formula, space group, case, method, remark, result
layered hexagonal (held flat) GaN with La on 8.33% of the cation sites, -, "clamped to the wurtzite phase's (0001) plane at +3% biaxial strain, one quasi-random Ga44La4N48 cell", r2SCAN+rVV10, not checked against measurements, lattice constant a 3.346 Å; lattice constant c 4.908 Å
LaScO3 crystallized in a perovskite lattice, -, "coherently strained (001) film, biaxial ε∥ = -3%, P21/m symmetry, referred to pseudocubic axes with b ≥ a", LDA, the same calculation in r2SCAN+rVV10 missed its lab check; r2SCAN+rVV10 missed a lab check of how strain shifts anatase's soft mode, soft-mode frequency along a 180 cm-1; soft-mode frequency along b 149 cm-1; soft-mode frequency along c 103 cm-1; soft-mode share of the ionic permittivity along a 0.13; soft-mode share of the ionic permittivity along b 0.45; soft-mode share of the ionic permittivity along c 0.10
Si2ON2, "Cmc21, orthorhombic", interstitial Mo, DD-RSH-CAM, a lower state may be missing; a further charge may be stable; the carriers may be the host's own; a charge may not be stable; this method missed its lab check, lowest stable charge -4 e
hcp Ru(0001) / Si-terminated fluorite NiSi2(111) junction, -, "bottom layer named first, 13:7 surface-cell coincidence, residual strain ≤ 1.7%, close-packed rows at 5° to those of the preceding crystal", r²SCAN, an idealized interface, net Bader charge per area of the lower Ru -2.6 e/nm²; net Bader charge per area of the upper NiSi2 2.6 e/nm²